Calculated properties

a-O0.6Al0.4, interstitial boron atom by HSE (remark: this method failed its lab check; a learned potential made the glass) -> σ of ε(+3/+2) − E_VBM over sites 0.34 eV, σ of ε(+2/+1) − E_VBM over sites 0.57 eV, σ of ε(+3/+1) − E_VBM over sites 0.39 eV
amorphous Si95Al5 oxynitride with 37% N by r²SCAN+rVV10 (remark: a learned potential made the glass) -> density 2.52 g cm⁻³
a-HfLaOxNy (Hf:La = 70:30, O:N = 50:50) by r²SCAN+rVV10 (remark: a learned potential made the glass) -> density 8.72 g cm⁻³
a-AlMgCaOxNy (Al:Mg:Ca = 61:23:16, O:N = 53:47) by r²SCAN+rVV10 (remark: a learned potential made the glass; this method failed its lab check; its conductivities tend to be low) -> Allen-Feldman thermal conductivity at 600 K 1.55 W/(m·K)